{"compound": "clean AlN(10-10)", "system": "surface Al atom (bonded to 4 N, and to Al of the adsorbate; 1.1 Å below the adsorbate-free surface's top heavy atom) beside intact adsorbed AlCl3, at a coverage of 1.08/nm²", "method": "r²SCAN ΔSCF on r²SCAN+rVV10 geometries", "remark": "its lab check passed, but had no case like this; its calibration, in a metal, may not carry over; at best metastable, as a reacted form is lower", "Al 2p3/2 core ionization energy (relative to the vacuum level of the surface with no adsorbate, calibrated using one experimental peak) [eV]": 77.61}
{"compound": "amorphous multicomponent oxide with In, Ga and Zn cations in a mole ratio of 1:2:1", "system": "H atom (neighbours Ga at 1.58 Å (which has 3 O); nearest O at 2.69 and 2.72 Å) at an O vacancy holding one H (charge 0; as H on metal; the missing O was bonded to 3 In and 1 Ga; nearest metals Ga at 2.2 Å, In at 2.4 Å, In at 2.5 Å, In at 2.6 Å and Zn at 3.1 Å)", "method": "HSE06 on r²SCAN geometries", "remark": "a learned potential made the glass; it may ionize in a larger cell; this form is never the stable one in HSE06", "s contribution to the local spin moment in the PAW sphere [electrons]": 0.004}
{"compound": "Si(100)-(2×1):H,NH2 (one of each per dimer, NH2 at the same end of every dimer in a row)", "system": "gain peak (mostly the Si-H stretch of SiH bonded to three Si) in the infrared difference spectrum (after less before, reacting groups only, field normal to the surface, 20 cm-1 line width) of the step N-H* + HfCl4 → N-HfCl3* + HCl, A_cell = 1.2 nm²", "method": "r²SCAN+rVV10", "remark": "the product may have lower forms", "harmonic vibrational frequency [cm-1]": 2172}
{"compound": "m-hafnium dioxide", "system": "interstitial Ti atom (Ti_i), charge +1, spin 1/2, about Ci symmetry, nucleus: Hf with 7 O at 2.03 to 2.25 Å, 4.95 Å from the atom with the most spin, mean of 2 alike", "method": "HSE06 hybrid DFT", "site spin magnetisation (Voronoi-cell integration) [electrons]": 0.002, "d-orbital spin population in the atom's PAW sphere [electrons]": 0.002}
{"compound": "gas-phase dissociation AlMe(NMe2)2 → Al(NMe2)2 + CH3", "method": "ωB97M-V//ωB97X-D3(BJ)", "remark": "not checked against measurements", "BDE(0 K) [eV]": 3.75}
{"compound": "reaction Rh(CH2CHCHCH2)Cp(g) + 9/2 N2H4(g) → Rh(s) + 9 HCN(g) + 10 H2(g)", "method": "RPBE//rev-vdW-DF2", "remark": "this method missed its lab check, putting depositions too far uphill", "electronic contribution to the reaction energy [eV]": 7.97, "reaction free energy at 200 °C with each gas at 1 bar [eV]": -3.81, "reaction free energy at 300 °C with each gas at 1 bar [eV]": -5.69, "reaction free energy at 400 °C with each gas at 1 bar [eV]": -7.61}
{"compound": "dissociative electron capture by Cu(OH) to form Cu + OH⁻ in the gas phase", "method": "ωB97M-V//ωB97X-D3(BJ)", "remark": "not checked against measurements", "thermochemical onset at 0 K [eV]": 1.44}
{"compound": "dicopper oxide", "space_group": "Pn-3m", "system": "Mg-for-Cu substitution (Mg_Cu)", "method": "HSE06 hybrid DFT", "remark": "a further charge may be stable; this method missed its lab check", "maximum stable charge state [e]": 1, "q_min (lowest stable charge state) [e]": 0.00}
{"compound": "solid C8H20Sb2 (SMILES C[CH2][Sb]([CH2]C)[Sb]([CH2]C)[CH2]C)", "system": "crystalline molecular solid, P-1 symmetry, primitive-cell Z = 2", "method": "rev-vdW-DF2", "remark": "this method missed its lab check on differences between like compounds; melting and decomposition are ignored; the crystal's bond lengths may be wrong, to judge by measurements; this functional's sublimation energies depend on the pseudopotentials", "log10(p_vap/Pa) at 25 °C": -2.1, "log10(p_vap/Pa) at 50 °C": -0.6, "log10(p_vap/Pa) at 100 °C": 1.8, "log10(p_vap/Pa) at 150 °C": 3.5, "temperature at which the vapour pressure of the solid reaches 1 Torr [K]": 383}
{"compound": "non-crystalline InGaZnO4", "system": "Ga atom (bonded to 4 O; 3.73 Å from the defect) at an O vacancy holding one H (charge +1; as H on metal; the missing O was bonded to 3 In and 1 Zn; nearest metals Zn at 1.8 Å, In at 2.2 Å, In at 2.3 Å, In at 2.5 Å and Zn at 3.0 Å)", "method": "HSE06 on r²SCAN geometries", "remark": "such values missed their lab check; a learned potential made the glass", "⁷¹Ga quadrupole coupling C_Q (eQV_zz/h) [MHz]": 12.3}
{"compound": "clean copper (111) surface", "system": "ordered monolayer of the phosphonic acid C11H25O3P (R-PO(OH)2 → RPO3H* + ½ H2, R = undecyl), surface density 3.64 molecules per nm², 1 in each cell", "method": "optB88-vdW on rev-vdW-DF2 geometries", "remark": "not checked against measurements; noisy by about 0.05 eV", "work function of the bare surface [eV]": 5.08}
{"compound": "gas-phase reaction AlMe2Cl(py) → AlMe2Cl + pyridine", "system": "py: pyridine", "method": "ωB97M-V//PBE0-D3(BJ)", "remark": "this method missed its lab check", "bond dissociation enthalpy at 298 K [kJ/mol]": 124.8, "free energy change ΔG for the reaction at 298 K, 1 bar [kJ/mol]": 74, "free energy change ΔG for the reaction at 500 K, 1 bar [kJ/mol]": 39, "free energy change ΔG for the reaction at 700 K, 1 bar [kJ/mol]": 5}